Computed values

MgZn2Cl6 [I212121]
functional: rev-vdW-DF2
average volume per atom: 25.4 Å³ per atom

InTe [R3m]
functional: r²SCAN
me*: 0.14 m_e
measured: InTe (tetragonal, I4/mcm): electron mass 0.09 m_e

MgP2O6 [P4_32_12, No. 96]
functional: r2SCAN+rVV10
static dielectric constant: 4.6

TlLi4Te3 [P4/mmm, No. 123]
functional: r²SCAN
largest atomic magnetic moment: 0.21 μB
magnetisation μ0M: 0.00 T
magnetic energy difference ΔE = E_other − EFM (lowest-energy other order): -10 meV per magnetic atom

AlZnCl4 [P-3, No. 147]
functional: r²SCAN
formation enthalpy: -1.51 eV/atom

Th2SbN2 [I4/mmm]
functional: r2SCAN+rVV10, for the best-conducting or the mean polarisation
lowest plasmon energy for the electric field along the most conductive direction or averaged over directions: 8.23 eV

InPtPd2 [I4/mmm, No. 139]
functional: r²SCAN
average volume per atom: 16.1 Å³ per atom

BaPt2Bi2 [P4/nmm]
functional: r2SCAN+rVV10, from the Fermi surface
mean plasma frequency: 3.95 eV